{"formula": "hydrogen dissolved in Rh alloyed with 220 ppm Ir at 165 °C", "xc": "DFT-PBE", "activation energy for migration [eV]": 0.480, "binding energy at the trapping site [eV]": -0.0126}
{"formula": "hydrogen dissolved in Cu alloyed with 100 ppm Ti at 300 °C", "xc": "VASP (PBEsol)", "activation energy for migration [eV]": 0.410, "binding energy at the trapping site [eV]": 0.100}